## gallium(III) phosphide (space group F-43m), intrinsic Frank partial, Burgers vector 1/3⟨111⟩, line along ⟨110⟩, fault plane (111), core structure: 5/7 ring, with every atom fourfold, dipole array with cores 16 Å apart
r²SCAN results
remark: not checked against measurements; the cell has little or no gap, so it may not be converged
shortest Ga-P bond (at the P core): 2.27 Å
longest Ga-P bond (at the P core): 2.53 Å
shortest P-P bond (at the P core): 2.15 Å
longest P-P bond (at the P core): 2.60 Å